Calculated properties

RbPbGaF6 (space group P312); r²SCAN; heat of formation -2.81 eV atom⁻¹
Ti3AsN2 (space group P6_3/mmc); r²SCAN; ratio of absorption cross-section to particle volume for a small sphere suspended in water at wavelengths of 400 to 700 nm 21 μm²/μm³; ratio of absorption cross-section to particle volume for a small sphere suspended in water at wavelengths of 700 to 1350 nm 3.3 μm²/μm³
BiInSn2S5 (space group Cmc2_1); r2SCAN+rVV10; Bi-site Vzz 5.97 ×10²¹ V/m²; Bi quadrupolar asymmetry parameter ηQ 0.24; absolute value of the nuclear quadrupole coupling constant of bismuth 60.9 MHz; highest NQR transition frequency for Bi 10.1 MHz; In-site Vzz 8.53 ×10²¹ V/m²; In quadrupolar asymmetry parameter ηQ 0.96
YGaSi (space group I4_1md); r²SCAN; ε″ (interband, 3 eV) 13; ε″ (interband, 5 eV) 9.7
CaY2Cu2Al7 (space group R-3m); r²SCAN; Re εr at 633 nm wavelength -0.80; ε″(633 nm) 27
Tl2BiCuCl6 (space group I4mm); r2SCAN shifted to the HSE06 gap with spin–orbit coupling; calculated absorption onset relative to the band gap 0.45 eV; energy at which direct absorption first reaches 10 per micrometre 2.34 eV; absorption coefficient at 589 nm from direct transitions 0.00 per μm; ideal PCE at 0.5 μm absorber thickness (direct transitions only) 14.4 %
MgCo2Ge (space group Fm-3m); r²SCAN; mean net atomic charge of Mg from Bader analysis 1.60 e; mean net atomic charge of Co from Bader analysis -0.57 e; mean net atomic charge of Ge from Bader analysis -0.45 e
Fe4Ir2AlSi (space group P-4m2); r²SCAN; shear modulus of elasticity 66.5 GPa; elastic modulus (E) 180 GPa; negative ratio of transverse to axial strain 0.35; theoretical density 11 g/cm³; bulk modulus under hydrostatic loading 207 GPa; universal anisotropy 4.6
CaLa4Co2 (space group P-1); r²SCAN; cell volume per atom 32.9 A^3/atom
RbNiPS4 (space group I4/mcm); r2SCAN+rVV10 shifted to the HSE06 gap; n∞ 1.99; electronic dielectric constant 3.97; n(589 nm) 2.06; birefringence in the long-wavelength limit 0.349; 589 nm birefringence 0.417; Abbe number 18
TaFeGa (space group Imma); r²SCAN; bulk modulus K 189 GPa
SrGaPaO5 (space group C2/c); r²SCAN; cell volume per atom 15.7 A^3/atom
PdVO4 (space group I4_1md); r²SCAN; mean atoms-in-molecules (AIM) basin volume for Pd 10.9 Å^3; mean atoms-in-molecules (AIM) basin volume for V 6.7 Å^3; mean atoms-in-molecules (AIM) basin volume for O 11.0 Å^3
Cs3LiPu2Se6 (space group C2/m); r2SCAN+rVV10; site-projected magnetic moment of Pu 4.25 μB
YSc3Pd4 (space group P4/mmm); r²SCAN; Y 4d PDOS at EF (states/eV/Y atom) 0.61; Sc 3d PDOS at EF (states/eV/Sc atom) 0.71; Pd 4d PDOS at EF (states/eV/Pd atom) 0.18
NiAuO2 (space group P6_3/mmc); r2SCAN+U; heat of formation -0.76 eV atom⁻¹
Ca2Pd4AuGa3 (space group P-4m2); r²SCAN; ratio of absorption cross-section to particle volume for a small sphere suspended in water at wavelengths of 400 to 700 nm 26 μm²/μm³; ratio of absorption cross-section to particle volume for a small sphere suspended in water at wavelengths of 700 to 1350 nm 4.3 μm²/μm³
CaMg2Zn9 (space group R-3m); r²SCAN; plasma energy 5.13 eV; RMS Fermi velocity 7.78 ×10⁵ m/s; ρ·λ 15.8 ×10⁻¹⁶ Ω m²; smallest principal plasma frequency 5.05 eV; maximum plasma frequency 5.29 eV; resistivity–mean free path product along the best axis 15.7 ×10⁻¹⁶ Ω m²
NaGaNb(PO4)3 (space group R3c); r2SCAN shifted to the HSE06 gap; energy at which direct absorption first reaches 1 per micrometre 4.49 eV; calculated absorption onset relative to the band gap 0.22 eV; energy at which direct absorption first reaches 10 per micrometre 4.77 eV; absorption coefficient at 589 nm from direct transitions 0.00 per μm; ideal PCE at 0.5 μm absorber thickness (direct transitions only) 0.0 %
AgTa4Se6S2 (space group C2/m); r2SCAN+rVV10; plasma energy 2.03 eV; RMS Fermi velocity 3.11 ×10⁵ m/s; ρ·λ 38.4 ×10⁻¹⁶ Ω m²; smallest principal plasma frequency 0.57 eV; maximum plasma frequency 3.12 eV; resistivity–mean free path product along the best axis 16.8 ×10⁻¹⁶ Ω m²
Sc2Pt2GaGe3 (space group Cm); r²SCAN; reflectivity for light of wavelength 450 nm 50 %; reflectivity for light of wavelength 550 nm 52 %; reflectivity for light of wavelength 633 nm 52 %; reflectivity for light of wavelength 650 nm 52 %
Rh5GeB2 (space group Immm); r²SCAN; Re εr at 633 nm wavelength -4.5; ε″(633 nm) 28
YIrAl (space group Pnma); r²SCAN; mean atoms-in-molecules (AIM) basin volume for Y 14.7 Å^3; mean atoms-in-molecules (AIM) basin volume for Ir 33.9 Å^3; mean atoms-in-molecules (AIM) basin volume for Al 8.7 Å^3
C7H10CuF6NS2 (space group C2/c); r2SCAN+rVV10; calculated VBM–CBM gap 2.41 eV
CsLu2Cu3Se5 (space group Cmcm); r2SCAN shifted to the HSE06 gap; n∞ 2.70; electronic dielectric constant 7.28; n(589 nm) 3.00; birefringence in the long-wavelength limit 0.116; 589 nm birefringence 0.178; energy at which direct absorption first reaches 1 per micrometre 2.44 eV
ZnPtAsO6 (space group P-31c); HSE06; magnitude of the largest Pt magnetic moment within atomic spheres 0.22 μB; magnitude of the largest O magnetic moment within atomic spheres 0.12 μB
Ba5LaPd4 (space group C2/m); r²SCAN; per-atom electron population of the occupied Ba(5p) states 6.0; EF-referenced center of mass of the occupied Ba 5p partial DOS -14.22 eV; per-atom electron population of the occupied La(5d) states 2.0; EF-referenced center of mass of the occupied La 5d partial DOS -2.20 eV; per-atom electron population of the occupied La(4f) states 0.2; EF-referenced center of mass of the occupied La 4f partial DOS -2.26 eV
C2H8Br2Si2 (space group Pbca); r2SCAN+rVV10; conduction-band effective mass 0.98 m0
C19H16ClNO (space group P-1); r2SCAN+rVV10; heat of formation -0.06 eV atom⁻¹
ScMn2Ga4 (space group I4/mmm); r²SCAN; total magnetic moment per atom 0.00 μB/atom
C10H24N2O2 (space group P2_1); r2SCAN+rVV10; b-axis hole effective mass 12 m0
NbMnB2 (space group Pnma); r²SCAN; heat of formation -0.57 eV atom⁻¹